Q: What does HSE06 on r2SCAN geometries give for a Zn atom (bonded to 4 O at 1.94 to 2.02 Å) in amorphous InGaZnO4 (defect-free, quenched sample 5) (remark: such values missed their lab check; a learned potential made the glass; the sign means little, as η is near 1)?
A: The ⁶⁷Zn C_Q is -19.0 MHz.

Task: estimate the HSE06 on r2SCAN geometries result for a Zn atom (neighbours O at 1.97, 2.01 and 2.02 Å; H at 1.62 Å; nearest metal Zn at 2.82 Å; 1.62 Å from the defect) at an O vacancy holding two H (charge 0; as two H on metals; the missing O was bonded to 1 In and 3 Zn; nearest metals Zn at 1.9 Å, Zn at 2.1 Å, Zn at 2.3 Å, In at 2.6 Å and Zn at 3.1 Å) in amorphous In-Ga-Zn-O (In:Ga:Zn = 1:1:4) (remark: such values missed their lab check; a learned potential made the glass; the sign means little, as η is near 1).
Answer: ⁶⁷Zn C_Q 10.7 MHz and η (EFG) 0.96

Q: What does r²SCAN give for a Zn atom (bonded to 4 O at 1.89 to 2.04 Å) (the lower in coupling of 2 such) in amorphous In-Zn oxide (In:Zn = 1:3) (defect-free, quenched sample 3) (remark: such values missed their lab check; a learned potential made the glass)?
A: The ⁶⁷Zn C_Q is -25.9 MHz and the η (EFG) is 0.39.

Q: What does HSE06 on r2SCAN geometries give for a Zn atom (bonded to 4 O; to 5 O without the defect; 2.32 Å from the defect) at an O vacancy holding two H (charge 0; as two H on metals; the missing O was bonded to 1 In, 1 Ga and 2 Zn; nearest metals Zn at 1.7 Å, Ga at 1.9 Å, Zn at 2.3 Å, In at 2.4 Å and Zn at 3.5 Å) in amorphous In-Ga-Zn-O (In:Ga:Zn = 1:3:2) (remark: such values missed their lab check; a learned potential made the glass)?
A: The ⁶⁷Zn C_Q is 27.6 MHz.